When the (100) Sr$_{3}$Au$_{2}$In$_{7}$ surface (space group C2/m) (5.0 Å slab) is calculated with HSE06 hybrid DFT, the calculated band gap is 0.00 eV.
We ran HSE06 hybrid DFT on the (100) SrAuP surface (space group Cmc2$_{1}$) (12.0 Å slab) and found that its calculated smallest direct gap is 1.064 eV.
When Sb substituting for Te (next to 3 Ga) in a sheet of In2Ga4Te3S3 (1 in 9) is calculated with HSE06 hybrid DFT (remark: doubtful: it includes the strain energy of another functional's geometry), the substitution energy is 1.68 eV.
We ran optB88-vdW on the (101) surface of BaPbCl4 (space group P4/mmm) (12.2 Å film) and found that its ionization energy is 6.93 eV.
When Ti$_{10}$FeSb$_{5}$ (space group C2) is calculated with DFT (PBEsol), the density of states within about 0.4 eV of the Fermi level is 1.004 states/eV per atom, the spin polarisation near the Fermi level is 2.16 % and the largest spin moment on one atom is 1.177 μB.
When the (010) surface of CdAs$_{2}$ (cadmium diarsenide) (space group Pna2$_{1}$) (8.5 Å slab) is calculated with mBEEF (remark: doubtful: it includes the strain energy of another functional's geometry), the surface energy is 0.71 J/m2.
When LaPtGe3 (space group I4mm) is calculated with r2SCAN meta-GGA, the formation energy is -0.80 eV/atom.
When the (100) YbFe$_{4}$Ge$_{2}$ surface (space group P4$_{2}$/mnm) (10.6 Å slab) is calculated with DFT (PBEsol) (remark: doubtful: the average over energy may be far from the value at the Fermi level itself, and can even change the other way), the density of states within about 0.2 eV of the Fermi level is 1.511 states/eV per atom.
We ran r2SCAN+rVV10+SOC on a Sc-on-Hf substitution (Sc$_{Hf}$) (8-fold site) in Hf$_{5}$Ge$_{3}$ (space group P6$_{3}$/mcm) (1 out of 20) and found that its density of states within about 0.4 eV of the Fermi level is 0.485 states/eV per atom.
We ran HSE06 hybrid DFT on a Se-on-O substitution (Se$_{O}$) in alpha-cristobalite germanium oxide (space group P4$_{1}$2$_{1}$2) (1 out of 16) and found that its lattice constant c is 7.361 Å, its mean distance from the doped site to its 2 nearest neighbours is 2.306 Å and its change in volume per atom is 7.471 %.
We ran HSE06 hybrid DFT on a Sn-on-As substitution (Sn$_{As}$) (site 3 of 5) in In$_{6}$Ga$_{2}$As$_{5}$Sb$_{3}$ (space group Pm) (1 out of 10) and found that its calculated gap between filled and empty levels is 0.000 eV.
When Sr$_{2}$Ni$_{6}$Sn (space group C2/m) is calculated with r2SCAN meta-GGA, the elastic Debye temperature is 253.1 K.
We ran DFT (PBEsol) on the (100) HfGe$_{2}$BiO$_{8}$ surface (space group I-4m2) (10.2 Å slab) and found that its work function is 6.81 eV.
We ran PET-OMat-S (machine-learned potential) on the (100) W$_{2}$NiP$_{3}$ surface (space group C2/m) (18.2 Å slab) and found that its surface energy is 1.71 J/m2.
We ran r2SCAN+rVV10 on Ge substituting for Mo in La2MoO6 (space group I41/acd) (1 in 4) and found that its net spin moment of the cell is 2 μB and its largest spin moment on one atom is 0.326 μB.
When the (100) Fe$_{8}$Co$_{2}$Si surface (space group C2/m) (6.9 Å slab) is calculated with DFT (PBEsol), the work function is 4.54 eV.
We ran r2SCAN+D4 on Ag substituting for Zn in LiZn2GaO4 (space group I-42m) (1 in 8) and found that its net spin moment of the cell is 1 μB and its largest spin moment on one atom is 0.313 μB.
We ran MEAM (force field) on the (10-10) surface of PdNi5 (space group P-3m1) (11.0 Å film) and found that its surface energy is 1.70 J/m2.
We ran DFT (PBEsol) on FeIn$_{2}$S$_{4}$ (iron thioindate) (space group I-42m) and found that its transverse speed of sound in a polycrystal is 2.074 km/s and its elastic Debye temperature is 239.0 K.
We ran r2SCAN meta-GGA on Zr$_{4}$NiGa (space group I422) and found that its calculated band gap is 0.00 eV.
When the (110) TiRhCuSn surface (space group F-43m) (4.4 Å slab) is calculated with HSE06 hybrid DFT, the calculated band gap is 0.00 eV.
When the (100) surface of TiFe2Al5 (space group I4/mmm) (3.9 Å film) is calculated with EAM (force field), the surface energy is 1.25 J/m2.
We ran r2SCAN+SOC on a Sn-on-In substitution (Sn$_{In}$) in Mg$_{4}$Pt$_{2}$InAl (space group P-6m2) (1 out of 4) and found that its substitution energy is -0.18 eV.
When Ca substituting for Ba (14-fold site) in Ba5SnGe2 (space group Fmmm) (1 in 20) is calculated with r2SCAN+D3(BJ)-ATM, the density of states within about 0.4 eV of the Fermi level is 0.391 states/eV per atom.